Simulation summary

1. baddeleyite-type hafnium oxide, (Ta_Hf + C_O) complex, charge +2, spin 1/2, on the O site with 3 Hf at a mean 2.08 Å, about C1 symmetry, nucleus: O with 3 Hf at 2.05 to 2.10 Å, 2.8 Å from the atom with the most spin: HSE06 ¹⁷O A-tensor eigenvalue of smallest magnitude -5.04 MHz, principal component of A(¹⁷O) with the second-largest magnitude -5.09 MHz, ¹⁷O HFC principal value Aii (greatest in magnitude) -14.7 MHz, core spin-polarisation contribution to A_iso(¹⁷O) 2.43 MHz